Task: estimate the DFT-HSE06 result for the Mg-C pair (MgAl–CO) in corundum (aluminum(III) oxide) (in its lowest form at each charge) (remark: the supercell may bias an open shell's anisotropy; a charge isn't stable at this strain; not checked against measurements).
Answer: ε(0/-1) − E_VBM at -2% biaxial (001) strain 3.203 eV